transition-state theory on r²SCAN+rVV10 predicts that the reaction benzaldehyde → benzaldehyde* (bound by its C and its O) on amorphous Al2O3 film surface with an areal OH density of 7.2/nm² (lateral cell area 1.11 nm², under 10 Pa of gas) (remark: this method missed its lab check on sticking probabilities; one patch of a glass that a learned potential made; the product can fall back, so it assumes a further step that takes 1 s; the product is barely a minimum; the slab has a lower form; with estimated vibrations) has a log10(r_net / s⁻¹) per site at 150 °C, competing reactions neglected of -13.4, a log10(r_net / s⁻¹) per site at 250 °C, competing reactions neglected of -13.7, a log10(r_net / s⁻¹) per site at 350 °C, competing reactions neglected of -14.0 and a log10(r_net / s⁻¹) per site at 450 °C, competing reactions neglected of -14.2.

transition-state theory on rev-vdW-DF2//r²SCAN+rVV10 gives the reaction [C5H7O2]* + Ru(PhEt)(Et-chd) → [C5H7O2]Ru(PhEt)* + Et-chd (Ru(PhEt)(Et-chd) = (1-ethyl-1,4-cyclohexadiene)(ethylbenzene)ruthenium) at a full inhibitor layer of acetylacetone (enol) (bound by Hacac → C5H7O2* + ½ H2; 3.4 per nm²), less one molecule per cell, on bare TiN(100) slab (lateral cell area 1.78 nm², under 10 Pa of gas) (remark: not checked against measurements; a higher saddle may lie on the way; a spectator ligand has slipped on or left its metal; from a constrained structure, not a true saddle; its electronic state is in doubt; with estimated vibrations) a log10(r_net / s⁻¹) per site at 150 °C, competing reactions neglected of -24.0, a log10(r_net / s⁻¹) per site at 250 °C, competing reactions neglected of -19.7 and a log10(r_net / s⁻¹) per site at 350 °C, competing reactions neglected of -16.7.

transition-state theory on r²SCAN+rVV10 predicts that the reaction [C5H7O2]* + HfCp2Cl2 → Cl* + [C5H7O2]Hf(C5H5)2Cl* (HfCp2Cl2 = dichlorobis(cyclopentadienyl)hafnium) at a full inhibitor layer of acetylacetone (enol) (bound by Hacac → C5H7O2* + ½ H2; 2.7 per nm²) on bare Cu(111) surface (lateral cell area 1.48 nm², under 10 Pa of gas) (remark: not checked against measurements; a higher saddle may lie on the way; a product has no bond to the surface, and might desorb; an unconfirmed saddle; the product can fall back, so it assumes a further step that takes 1 s; with estimated vibrations) has a log10(r_net / s⁻¹) per site at 150 °C, competing reactions neglected of -1.8, a log10(r_net / s⁻¹) per site at 250 °C, competing reactions neglected of -1.7 and a log10(r_net / s⁻¹) per site at 350 °C, competing reactions neglected of -3.0.

transition-state theory on r²SCAN+rVV10 predicts that the reaction O-H* + Ru(tmm)(CO)3 → O-Ru(CO)3(tmm·H)* (Ru(tmm)(CO)3 = tricarbonyl(trimethylenemethane)ruthenium) at a full inhibitor layer of tris(dimethylamino)(methyl)silane (bound by SiMe(NMe2)3 + H* → SiC5H15N2* + C2H7N; 1.4 per nm²), less one molecule per cell, on amorphous SiO2 film surface with an areal OH density of 4.1/nm² (lateral cell area 1.45 nm², under 10 Pa of gas) (remark: not checked against measurements; one patch of a glass that a learned potential made; the product can fall back, so it assumes a further step that takes 1 s; the slab has a lower form; with estimated vibrations) has a log10(r_net / s⁻¹) per site at 150 °C, competing reactions neglected of -4.7, a log10(r_net / s⁻¹) per site at 250 °C, competing reactions neglected of -4.1 and a log10(r_net / s⁻¹) per site at 350 °C, competing reactions neglected of -5.1.

transition-state theory on r²SCAN+rVV10 predicts that the reaction [C2H6N]* + HfI4 → I* + [C2H6N]HfI3 at a full inhibitor layer of bis(dimethylamino)dimethylsilane (bound by SiMe2(NMe2)2 → SiC4H12N* + C2H6N*; 1.3 per nm²) on bare W(110) surface (lateral cell area 1.48 nm², under 10 Pa of gas) (remark: not checked against measurements; an unconfirmed saddle; with estimated vibrations) has a log10(r_net / s⁻¹) per site at 150 °C, competing reactions neglected of -4.1, a log10(r_net / s⁻¹) per site at 250 °C, competing reactions neglected of -3.5 and a log10(r_net / s⁻¹) per site at 350 °C, competing reactions neglected of -3.1.

transition-state theory on rev-vdW-DF2//r²SCAN+rVV10 predicts that the reaction Zr(NMe2)4 → Zr(NMe2)3* + NMe2* (Zr(NMe2)4 = tetrakis(dimethylamido)zirconium) on bare Co(0001) surface (lateral cell area 0.84 nm², under 10 Pa of gas) (remark: this method missed its lab check on sticking probabilities; crowded by its periodic images; the product can fall back, so it assumes a further step that takes 1 s) has a log10(r_net / s⁻¹) per site at 150 °C, competing reactions neglected of -2.3, a log10(r_net / s⁻¹) per site at 250 °C, competing reactions neglected of -1.8, a log10(r_net / s⁻¹) per site at 350 °C, competing reactions neglected of -2.0 and a log10(r_net / s⁻¹) per site at 450 °C, competing reactions neglected of -4.1.

transition-state theory on ωB97M-V//r²SCAN+rVV10 gives the reaction [C2H2N3]* + MoO2Cl2 → Cl* + [C2H2N3]MoO2Cl at a full inhibitor layer of 1,2,4-triazole (bound by triazole + NH2* → C2H2N3* + NH3; 3.4 per nm²), less one molecule per cell, on amorphous Si3N4 with 4.3 NH2 and 4.3 NH per nm² (1.16 nm² cell, gas at 10 Pa) (remark: not checked against measurements; its edge-sharing tetrahedra may be unusually reactive; one patch of a glass that a learned potential made; the slab has a lower form; with estimated vibrations) a log10(r_net / s⁻¹) per site at 250 °C, competing reactions neglected of -15.6, a log10(r_net / s⁻¹) per site at 400 °C, competing reactions neglected of -11.3 and a log10(r_net / s⁻¹) per site at 550 °C, competing reactions neglected of -9.4.

transition-state theory on r²SCAN+rVV10 gives the reaction Ru(tmm)(CO)3 → Ru(tmm)(CO)2* + CO* (Ru(tmm)(CO)3 = tricarbonyl(trimethylenemethane)ruthenium) at a full inhibitor layer of 3-hexyne (bound by hexyne → C6H9* + H*; 2.6 per nm²) on clean C54-TiSi2(001) (lateral cell area 1.57 nm², under 10 Pa of gas) (remark: not checked against measurements; an unconfirmed saddle; the product can fall back, so it assumes a further step that takes 1 s; the slab has a lower form; with estimated vibrations) a log10(r_net / s⁻¹) per site at 150 °C, competing reactions neglected of -17.8, a log10(r_net / s⁻¹) per site at 250 °C, competing reactions neglected of -17.3 and a log10(r_net / s⁻¹) per site at 350 °C, competing reactions neglected of -17.0.

transition-state theory on optB88-vdW//r²SCAN+rVV10 gives the reaction Ru(dmbd)(CO)3 → C9H9O3Ru* + H* (by C-H scission; Ru(dmbd)(CO)3 = tricarbonyl(2,3-dimethylbutadiene)ruthenium) at a full inhibitor layer of pyridine (bound by pyridine → pyridine*; 2.5 per nm²) on bare Ru(0001) surface (lateral cell area 1.57 nm², under 10 Pa of gas) (remark: not checked against measurements; assumes that the H is carried off; with estimated vibrations) a log10(r_net / s⁻¹) per site at 150 °C, competing reactions neglected of -19.6, a log10(r_net / s⁻¹) per site at 250 °C, competing reactions neglected of -16.4 and a log10(r_net / s⁻¹) per site at 350 °C, competing reactions neglected of -14.2.

transition-state theory on rev-vdW-DF2//r²SCAN+rVV10 predicts that the reaction O-[C5H13O2Si]* + Hf(NMe2)4 → O-Hf(NMe2)3* + [C5H13O2Si]NMe2* (Hf(NMe2)4 = tetrakis(dimethylamido)hafnium) at a full inhibitor layer of trimethoxy(propyl)silane (bound by Si(nPr)(OMe)3 + H* → SiC5H13O2* + CH4O; 2.3 per nm²), less one molecule per cell, on hydroxylated monoclinic ZrO2 (-111) surface with a bridging OH density of 4.5 nm⁻² (lateral cell area 1.33 nm², under 10 Pa of gas) (remark: not checked against measurements; from a constrained structure, not a true saddle; the product can fall back, so it assumes a further step that takes 1 s; the true top may be higher; with estimated vibrations) has a log10(r_net / s⁻¹) per site at 150 °C, competing reactions neglected of -25.0, a log10(r_net / s⁻¹) per site at 250 °C, competing reactions neglected of -24.3 and a log10(r_net / s⁻¹) per site at 350 °C, competing reactions neglected of -23.8.

transition-state theory on ωB97M-V//r²SCAN+rVV10 gives the reaction [C2H5O]* + Hf(NMe2)4 → NMe2* + [C2H5O]Hf(NMe2)3 (Hf(NMe2)4 = tetrakis(dimethylamido)hafnium) at a full inhibitor layer of ethanol (bound by EtOH + OH* → C2H5O* + H2O; 4.7 per nm²), less one molecule per cell, on amorphous Ta2O5 film surface with an areal OH density of 4.7/nm² (lateral cell area 1.27 nm², under 10 Pa of gas) (remark: not checked against measurements; in the adsorbed product the ligand only bridges to the surface; no saddle was found; one patch of a glass that a learned potential made; the products lie above the transition state; the slab has a lower form; with estimated vibrations) a log10(r_net / s⁻¹) per site at 150 °C, competing reactions neglected of 1.7, a log10(r_net / s⁻¹) per site at 250 °C, competing reactions neglected of 4.0 and a log10(r_net / s⁻¹) per site at 350 °C, competing reactions neglected of 4.0.

transition-state theory on rev-vdW-DF2//r²SCAN+rVV10 gives the reaction [C4H9S]* + GaMe3 → Me* + [C4H9S]GaMe2 (GaMe3 = trimethylgallium) at a full inhibitor layer of butanethiol (bound by BuSH → C4H9S* + ½ H2; 5.9 per nm²), less one molecule per cell, on bare Mo(110) surface (lateral cell area 1.54 nm², under 10 Pa of gas) (remark: not checked against measurements; from a constrained structure, not a true saddle; the top may be a constrained point on the way into the layer; with estimated vibrations) a log10(r_net / s⁻¹) per site at 150 °C, competing reactions neglected of -13.0, a log10(r_net / s⁻¹) per site at 250 °C, competing reactions neglected of -10.8 and a log10(r_net / s⁻¹) per site at 350 °C, competing reactions neglected of -9.2.

transition-state theory on r²SCAN+rVV10 predicts that the reaction [C4H9O3P]H* + Hf(NMe2)4 → [C4H9O3P]Hf(NMe2)3* + HNMe2 (Hf(NMe2)4 = tetrakis(dimethylamido)hafnium) at a full inhibitor layer of butylphosphonic acid (bound by BuPO3H2 + OH* → PC4H10O3* + H2O; 5.6 per nm²), less one molecule per cell, on Cu2O(100) with 5.6×10¹⁴ cm⁻² bridging OH (copper native oxide model) (lateral cell area 1.43 nm², under 10 Pa of gas) (remark: not checked against measurements; a higher saddle may lie on the way; a surface atom is drawn up, over an unknown barrier; from a constrained structure, not a true saddle; includes a rearrangement of the surface; its electronic state is in doubt; other bonds change too; the reference layer relaxed to a lower form; the top may be a constrained point on the way into the layer; with estimated vibrations) has a log10(r_net / s⁻¹) per site at 150 °C, competing reactions neglected of -27.0, a log10(r_net / s⁻¹) per site at 250 °C, competing reactions neglected of -22.9 and a log10(r_net / s⁻¹) per site at 350 °C, competing reactions neglected of -20.1.

transition-state theory on rev-vdW-DF2//r²SCAN+rVV10 gives the reaction O-H* + Hf(NMe2)4 → O-Hf(NMe2)3* + HNMe2 (Hf(NMe2)4 = tetrakis(dimethylamido)hafnium) on amorphous TiO2 film surface with an areal OH density of 4.1/nm² (lateral cell area 1.46 nm², under 10 Pa of gas) (remark: this method missed its lab check on sticking probabilities; one patch of a glass that a learned potential made) a log10(r_net / s⁻¹) per site at 150 °C, competing reactions neglected of 4.1, a log10(r_net / s⁻¹) per site at 250 °C, competing reactions neglected of 4.1, a log10(r_net / s⁻¹) per site at 350 °C, competing reactions neglected of 4.0 and a log10(r_net / s⁻¹) per site at 450 °C, competing reactions neglected of 4.0.

transition-state theory on ωB97M-V//r²SCAN+rVV10 predicts that the reaction O-[C4H12NSi]* + HfCl4 → O-HfCl3* + [C4H12NSi]Cl at a full inhibitor layer of bis(dimethylamino)dimethylsilane (bound by SiMe2(NMe2)2 + H* → SiC4H12N* + C2H7N; 1.7 per nm²), less one molecule per cell, on amorphous HfO2 with 6.7 OH per nm² (1.19 nm² cell, gas at 10 Pa) (remark: not checked against measurements; from a constrained structure, not a true saddle; one patch of a glass that a learned potential made; other bonds change too; with estimated vibrations) has a log10(r_net / s⁻¹) per site at 150 °C, competing reactions neglected of -10.1, a log10(r_net / s⁻¹) per site at 250 °C, competing reactions neglected of -5.6 and a log10(r_net / s⁻¹) per site at 350 °C, competing reactions neglected of -2.6.

transition-state theory on HSE06-D3(BJ)//r²SCAN+rVV10 predicts that the reaction N-H* + GeCl4 → N-GeCl3* + HCl on amorphous Si2N2O with 1.7 NH2, 3.4 OH and 3.4 NH per nm² (1.18 nm² cell, gas at 10 Pa) (remark: r2SCAN+rVV10 missed its lab check on sticking probabilities; includes a surface proton's move; its edge-sharing tetrahedra may be unusually reactive; one patch of a glass that a learned potential made; the slab has a lower form) has a log10(r_net / s⁻¹) per site at 150 °C, competing reactions neglected of -0.2, a log10(r_net / s⁻¹) per site at 250 °C, competing reactions neglected of -0.3, a log10(r_net / s⁻¹) per site at 350 °C, competing reactions neglected of -0.4 and a log10(r_net / s⁻¹) per site at 450 °C, competing reactions neglected of -0.5.